Calculated properties

We ran PBEsol on CaZrHf2O7 in C2 and found that its volume per atom is 15.2 Å³ per atom.
We ran HSE06 on orthorhombic Ni2PdS4 in Cmmm and found that its volume per atom is 15.5 Å³ per atom.
We ran mBEEF on Mo2SnC in P-6m2 and found that its volume per atom is 14.2 Å³ per atom.
We ran SCAN on hexagonal Ta3Ti2CN4 in P-6m2 and found that its volume per atom is 10.5 Å³ per atom.
When TiTaGaC in P-3m1 (+1.5% biaxial strain in the (0001) plane) is calculated with r²SCAN, the volume per atom is 14.2 Å³ per atom.
We ran r²SCAN+D3(BJ) on monoclinic InSiTe2S in C2 (at 2 GPa) and found that its volume per atom is 26.5 Å³ per atom.
We ran r²SCAN on tetragonal Ta3RhPt2 in P4/mmm and found that its volume per atom is 16.0 Å³ per atom.
When W2NiAl3 in R-3m (-1.5% uniaxial strain along [0001]) is calculated with HSE06, the volume per atom is 13.4 Å³ per atom.
We ran PBEsol on monoclinic GaAl3P3Sb in Cm and found that its volume per atom is 22.3 Å³ per atom.
When Ba6Sr2MgCa3 in Imm2 is calculated with HSE06, the volume per atom is 54.1 Å³ per atom.
When rhombohedral InGa5AlP7 in R3m is calculated with HSE06, the volume per atom is 21.1 Å³ per atom.
We ran r²SCAN+D4 on tetragonal Al5P2As3 in I-4m2 (at 6 GPa) and found that its volume per atom is 20.4 Å³ per atom.